When LiMnF3 in R-3, #148 is calculated with MACE-MPA-0 (machine-learned potential) (remark: not the ground state), the energy relative to the Pccn structure is 29.43 meV/atom.
When SiO2 in I41/amd, #141 is calculated with DFT (PBE) (remark: doubtful: it includes the strain energy of another functional's geometry), the energy relative to the Pccn structure is 230.2 meV/atom.